First-principles data

r2SCAN molecular dynamics run on rearranged form of fluorinated β-Ga2O3(010), with terminal F and bridging F, recoil ejection of O from the surface, one run with a 10.05 eV kick on the O atom 1.75 Å under the highest atom, 3-fold O-Ga bonded to the surface, 25° from the outward normal at a random open azimuth, 1.37 nm² surface cell at 0 K finished: upward displacement of the O atom at 5.84 fs = 0.57 Å, upward displacement of the O atom at 11.61 fs = 1.06 Å, upward displacement of the O atom at 19.47 fs = 1.56 Å, upward displacement of the O atom at 30.79 fs = 2.08 Å, upward displacement of the O atom at 42.23 fs = 2.52 Å, upward displacement of the O atom at 58.51 fs = 3.04 Å
r2SCAN molecular dynamics run on O/Al(110) at a coverage of 2.2 atoms/nm², recoil ejection of O from the surface, 9.691 eV primary knock-on atom O in the topmost position, 3 O–Al bonds to the slab, directed along the normal toward vacuum, 0.90 nm² cell, 0 K, one simulation finished: upward displacement of the O atom at 5.07 fs = 0.54 Å, upward displacement of the O atom at 10.69 fs = 1.07 Å, upward displacement of the O atom at 16.22 fs = 1.51 Å, upward displacement of the O atom at 24.2 fs = 2.03 Å, upward displacement of the O atom at 33.48 fs = 2.54 Å, upward displacement of the O atom at 44.23 fs = 3.04 Å
r2SCAN molecular dynamics run on initially bare TiN(100), then modified (added O: 16.8 per nm²), recoil ejection of O from the surface, kick along the outward normal to the O atom, which has 2 O-Ti bonds to the surface and lies 3.24 Å below the highest atom, 0.71 nm² cell at 0 K, one trajectory after a recoil of 10.56 eV finished: upward displacement of the O atom at 4.87 fs = 0.54 Å, upward displacement of the O atom at 10.35 fs = 1.07 Å, upward displacement of the O atom at 15.91 fs = 1.51 Å, upward displacement of the O atom at 24.33 fs = 2.03 Å, upward displacement of the O atom at 34.95 fs = 2.56 Å, upward displacement of the O atom at 47.65 fs = 3.07 Å